Computed values

Q: What does rev-vdW-DF2 give for a nanosheet of Mo1 S2 Se1 Te1 W1 (remark: doubtful)?
A: The valence band maximum below the vacuum level is 6.15 eV.

Q: What does HISS give for the (010) surface of NaO in Immm (14.5 Å film)?
A: The EA is 1.59 eV.

Q: What does DFT (PBEsol) give for the Fe_Ni defect in tetragonal Cu1 Ga2 Ir4 Ni1 in P4/mmm, No. 123 (1 in 4)?
A: The length of lattice vector a is 4.203 Å, the cell length c is 5.959 Å, the mean dopant–neighbour distance over the 8 closest atoms is 2.574 Å and the volume change per atom is 0.393 %.

Task: estimate the DFT (r2SCAN) result for tetragonal Sn2 Tm1 Zn1 in P4/nmm, No. 129.
Answer: ΔE_f -0.41 eV atom⁻¹

Q: What does DFT (r2SCAN) give for orthorhombic Mo4 Ni1 Pt2 Ru1 in Amm2, No. 38?
A: The computed E_g is 0.00 eV.

Q: What does DFT (r2SCAN) give for the V_As⁰ defect in trigonal As2 Au1 Ti6 in P31m, No. 157 (27-atom cell, from the pure elements)?
A: The energy of formation is 4.79 eV.

Task: estimate the BLYP result for Na substituting for Sr in SrYIr4 in F-43m (1 in 4) (remark: doubtful: it includes the strain energy of another functional's geometry).
Answer: substitution energy E_sub 0.54 eV

Q: What does SevenNet-0 (machine-learned potential) give for Sc2MoSi2 in P4/mbm?
A: The bulk modulus B is 131 GPa.

Q: What does hybrid DFT (HSE06) give for a nanosheet of orthorhombic ordered MoS0.5Te1.5 in Pmn21, No. 31 (2 layers) (remark: doubtful)?
A: The valence band maximum below the vacuum level is 4.62 eV.

Task: estimate the PET-OMat-S (machine-learned potential) result for a neutral Ir-on-In antisite in IrIn2 in Fm-3m (24-atom cell, Ir-rich).
Answer: energy of formation 1.20 eV

Q: What does r²SCAN+rVV10 give for a nanosheet of monoclinic Hf2 Te8 Ti1 Zr1 in C2/m, No. 12 (1 layer)?
A: The cleaving energy is 0.33 J m⁻².

Task: estimate the MACE-MPA-0 (machine-learned potential) result for tetragonal Ge3 Hf8 Ni1 in P422, No. 89.
Answer: V/N 19.1 Å³/atom